When double perovskite La₂MgO₆Zr(010) (5.8 Å slab) is calculated with HSE06, the electron affinity (EA) is 1.6 eV.
When an atomically thin sheet of monoclinic PtSSe₃Zr (Pm, #6) (thickness of 3 layers) is calculated with LDA (remark: doubtful), the E_vac − E_VBM is 5.4 eV.
We ran optPBE-vdW on tetragonal Nb₂TaW₃(110) (P4/mmm, #123) (4.5 Å slab) and found that its average DOS within approximately ±0.2 eV of the Fermi level is 1.291 states/eV per atom.
We ran r2SCAN+SOC on a neutral H interstitial in Ba4Se2IBr (P2/m) (32-atom cell, from the pure elements) (remark: doubtful: it includes the strain energy of another functional's geometry) and found that its defect formation enthalpy ΔHf is -0.6 eV.
We ran HSE06 on tetragonal Al₂SiZr(100) (I4/mmm, #139) (5.7 Å slab) (remark: doubtful: it includes the strain energy of another functional's geometry) and found that its surface energy γ is 1.8 J m⁻².
We ran PBEsol on hexagonal KLuO₂(112̄0) (P6₃/mmc, #194) (8.4 Å slab) and found that its electron affinity (EA) is 1.2 eV.
When the point defect I(S) (site 2 of 2) in monoclinic CS₂SeY₄ (P2/m, #10) (sublattice concentration 1/8) is calculated with LDA (remark: doubtful: it includes the strain energy of another functional's geometry), the ΔE_sub is 1.8 eV.
We ran LDA on tetragonal HfPdTaTi(110) (P4mm, #99) (6.8 Å slab) and found that its average DOS within approximately ±0.2 eV of the Fermi level is 1.314 states/eV per atom.
When rhombohedral Au₆CuSn₁₂(101̄1) (R3̄, #148) (7.7 Å slab) is calculated with optB86b-vdW (remark: doubtful: it includes the strain energy of another functional's geometry), the surface energy γ is 0.7 J m⁻².
We ran r2SCAN on trigonal GaHSiSr(112̄0) (P3m1, #156) (8.3 Å slab) and found that its E_vac − E_VBM is 4.0 eV.
When monoclinic BBr₅Sc₂Y₂ (C2/m, #12) is calculated with LDA, the average DOS within approximately ±0.4 eV of the Fermi level is 0.413 states/eV per atom.
We ran HSE12s+SOC on rhombohedral ordered Rb₀.₅Na₀.₅HgBr₃(112̄0) (R3̄, #148) (14.2 Å slab) (remark: doubtful: the cells may differ in a second way, such as a distortion that only some of them made, so their differences needn't come from the stated change) and found that its theoretical minimum vertical band gap is 3.618 eV.
We ran HSE06 on monoclinic Hf₂ScZn₉(100) (C2/m, #12) (8.4 Å slab) and found that its theoretical energy band gap is 0.0 eV.
We ran HSE06 on the (010) surface of InAl2P2As (Cm) (4.0 Å film) and found that its theoretical minimum vertical band gap is 2.917 eV.
We ran PBEsol on orthorhombic ordered CdS₀.₂₅Se₀.₅Te₀.₂₅ (Pma2, #28) and found that its theoretical maximum gap around the Fermi energy is 0.354 eV and its theoretical occupied-unoccupied gap is 0.354 eV.
When orthorhombic BiNbTi₅Zr (Amm2, #38) is calculated with r2SCAN (remark: doubtful: the cell and its end members may not have kept one structure), the ΔE_mix vs. Amm2 Ti₆NbBi and Amm2 Zr₆NbBi is 5.089 meV per atom.